Crystal	System	Theory	Remark	Lower iridium net Bader charge per unit area [e/nm²]	net Bader charge per unit area of the upper TiSi [e/nm²]
interface between fcc Ir(111) and FeB-type TiSi(010)	listed from the bottom up, matched at 15:3 surface cells, strained by up to 1.3%, each crystal's close-packed rows turned from the last one's by 8°	DFT-r2SCAN	an idealized interface	-9.1	9.1